Crystal  Symmetry  Case  Method  Remark  Calculated band gap [eV]
Ir2PdGa3  P4/mmm, #123  -  PBEsol  -  0.0
Co5Si  P4/mmm  (110) surface, 9.1 Å film  HSE06  -  0.0
ordered CdS0.5Se0.5(100)  Pmmn, #59  3.9 Å thick film  N12-SX  -  1.9
UWB4  Cmmm, #65  -  PBEsol+SOC  doubtful  0.0